| compound | system | theory | remark | mean S-Ru ICOHP (added S bonded to 3 Ru, in an hcp hollow) [eV] | mean S-Ru bond order ICOBI (added S bonded to 3 Ru, in an hcp hollow) |
|---|---|---|---|---|---|
| S-covered Ru(0001) at a coverage of 1.3 S atoms/nm², starting from the clean surface | 0.76 nm² slab cell | r2SCAN+rVV10 | from a provisional projection | -3.42 | 0.56 |